Computed values

PBEsol on r2SCAN geometries run on tetragonal niobium nitride Nb₄N₃ (space group I4/mmm), Co diffusion by exchange with a vacancy, on Nb's site, paired with a vacancy of Nb, rich limits set by the pure elements or spontaneous vacancies, ignoring other compounds (remark: the same calculation in r2SCAN missed its lab check; a lower path may be missing; diffusion in real samples may be far faster) finished: Nb-rich activation energy for diffusion via equilibrium vacancies = 4.98 eV, N-rich activation energy for diffusion via equilibrium vacancies = 2.95 eV
DFT (r2SCAN) run on trigonal tantalum carbide Ta₂C (space group P-3m1), Mo diffusion by exchange with a vacancy, on Ta's site, paired with a vacancy of Ta, rich limits set by the pure elements or spontaneous vacancies, ignoring other compounds (remark: this method missed its lab check; diffusion in real samples may be far faster) finished: Ta-rich activation energy for diffusion via equilibrium vacancies = 8.53 eV, C-rich activation energy for diffusion via equilibrium vacancies = 7.43 eV
optB86b-vdW on r2SCAN geometries run on MoP (space group P-6m2), Co migration by the vacancy mechanism, on Mo's site, paired with a vacancy of Mo, rich limits set by the pure elements or spontaneous vacancies, ignoring other compounds (remark: the same calculation in r2SCAN missed its lab check; diffusion in real samples may be far faster) finished: Mo-rich activation energy for diffusion via equilibrium vacancies = 5.87 eV, P-rich activation energy for diffusion via equilibrium vacancies = 4.50 eV
PBEsol on r2SCAN geometries run on hexagonal tungsten carbide WC (space group P-6m2), Co diffusion by exchange with a vacancy, on C's site, paired with a vacancy of C, rich limits set by the pure elements or spontaneous vacancies, ignoring other compounds (remark: the same calculation in r2SCAN missed its lab check; diffusion in real samples may be far faster) finished: W-rich activation energy for diffusion via equilibrium vacancies = 4.34 eV, C-rich activation energy for diffusion via equilibrium vacancies = 4.84 eV
DFT (r2SCAN) run on cubic Nb (space group Im-3m), Mo diffusion by exchange with a vacancy, on Nb's site, paired with a vacancy of Nb (remark: this method missed its lab check on differences between solutes) finished: activation energy for diffusion including vacancy formation, thermal equilibrium vacancies = 3.95 eV, activation energy of diffusion at a fixed vacancy concentration = 1.16 eV
PBEsol on r2SCAN geometries run on cubic Al-Sc compound Al₃Sc (space group Pm-3m), Co diffusion by exchange with a vacancy, on Al's site, paired with a vacancy of Al, rich limits set by the pure elements or spontaneous vacancies, ignoring other compounds (remark: the same calculation in r2SCAN missed its lab check; diffusion in real samples may be far faster) finished: Al-rich activation energy for diffusion via equilibrium vacancies = 3.15 eV, Sc-rich activation energy for diffusion via equilibrium vacancies = 2.52 eV
optB86b-vdW on r2SCAN geometries run on MoSi2 (space group I4/mmm), Cu migration by the vacancy mechanism, on Mo's site, paired with a vacancy of Mo, rich limits set by the pure elements or spontaneous vacancies, ignoring other compounds (remark: the same calculation in r2SCAN missed its lab check; may not be converged with the cell's size; an upper bound; diffusion in real samples may be far faster) finished: Mo-rich activation energy for diffusion via equilibrium vacancies = 9.29 eV, Si-rich activation energy for diffusion via equilibrium vacancies = 7.91 eV
DFT (r2SCAN) run on tetragonal Ti-Al compound TiAl₃ (space group I4/mmm), Na diffusion by exchange with a vacancy, on Al's site, paired with a vacancy of Al, rich limits set by the pure elements or spontaneous vacancies, ignoring other compounds (remark: this method missed its lab check; an upper bound; diffusion in real samples may be far faster) finished: Ti-rich activation energy for diffusion via equilibrium vacancies = 3.08 eV, Al-rich activation energy for diffusion via equilibrium vacancies = 3.66 eV